Q: What does DFT (r2SCAN) give for P substitution for Ti at the (011) TB of C54 TiSi$_{2}$ (substituting on the most compressed Ti site, one solute atom per 1.13 nm², with a the shortest axis and c the longest) (remark: not checked against measurements)?
A: The energy change on moving the solute from a substitutional site in bulk TiSi$_{2}$ to the segregation site is -0.20 eV.

Q: What does RPBE give for C substituting for Si at the coincidence interface of C54 TiSi2(001) with Si-terminated 3C-SiC(111) (one solute atom per 0.59 nm², matched at 3:7 surface cells, rotated by 10.7°, SiC strained by 1.6% and 1%, with a the shortest axis and c the longest) (remark: not checked against measurements; an idealized interface, with no sites tried inside the SiC; the solute relaxes over 1 Å off that site)?
A: The segregation energy at the most stable site, relative to a substitutional site in bulk TiSi$_{2}$ (negative = favorable segregation) is -2.34 eV.

Q: What does DFT (PBEsol) give for Ti substituting for Si at the metastable form of the coincidence interface of C54 TiSi2(001) with N-terminated TiN(111) (one antisite atom per 1.38 nm², matched at 7:19 surface cells, rotated by 4.2°, TiN strained by -3.1% and -3.6%, with a the shortest axis and c the longest) (remark: not checked against measurements; an idealized interface, with no sites tried inside the TiN; the clean interface may be only metastable)?
A: The segregation energy at the most stable site, relative to a substitutional site in bulk TiSi$_{2}$ (negative = favorable segregation) is -3.51 eV.